Calculated properties

| compound | space group | system | theory | remark | CBM effective mass [m_0] |
|---|---|---|---|---|---|
| Mg2Zn5CdO8 | Pm | - | WC | - | 0.18 |
| Ba1 Nb2 O15 Sr4 Ta2 | No. 156 | - | vdW-DF | - | 0.82 |
| F4 Ge1 Sn1 | No. 20 | - | PBEsol | - | 0.76 |
| In4 S2 Se1 Te1 | No. 6 | - | rev-vdW-DF2 | doubtful: the gap is so narrow that the bands may be inverted | 0.08 |
| SnGeCSiO8 | Imm2 | - | r²SCAN+D3(BJ) | - | 0.39 |
| Al1 As3 Ga1 In1 | No. 1 | - | LAK | - | 0.09 |
| Al2 As1 Ga1 Sb2 | No. 156 | - | LAK | - | 0.10 |
| Ag1 P2 Sb1 Se6 | No. 5 | 2D form, layer count 2 | r²SCAN+D3(BJ) | - | 0.52 |
| Mo1 O9 Te1 W1 | No. 156 | - | PBE | - | 0.60 |
| SrPbHfTiO6 | Pmmm | - | WC | - | 0.67 |
| Ge1 Mg3 N3 P3 Si2 | No. 157 | - | optB88-vdW | - | 0.43 |
| Ge1 N4 O2 Si2 Ti1 | No. 1 | - | PBEsol | doubtful | 1.39 |
| Al4 As1 P3 | No. 215 | - | PBE | - | 0.30 |
| Mo1 Se1 Te1 | No. 186 | - | r²SCAN+rVV10 | - | 0.55 |
| Mo1 Te4 W1 | No. 51 | 2D form, layer count 2 | rev-vdW-DF2 | doubtful | 0.57 |
| Cs1 K1 O6 S2 Zn1 | No. 160 | - | PBE | - | 0.53 |
| Al2 La1 O12 Y5 | No. 8 | - | r2SCAN | - | 0.57 |
| Cd3 Se3 Te1 Zn1 | No. 160 | - | PBEsol | - | 0.06 |
| Ca1 Cd3 Cl12 Rb4 | No. 229 | - | RPBE | - | 0.36 |
| Ge4 S2 Se1 Te1 | No. 6 | - | PBE | doubtful: the gap is so narrow that the bands may be inverted | 0.15 |
| Ge1 Hf1 O8 Si1 Zr1 | No. 82 | - | LAK | - | 4.83 |
| Bi2TeSe2 | C2/m | sheet, 1 layer | PBE+D4 | - | 0.11 |
| Hf1 O4 S4 Ti1 Zr2 | No. 5 | - | WC | doubtful | 0.54 |
| MgHgZn2S4 | P3m1 | - | revPBE | - | 0.17 |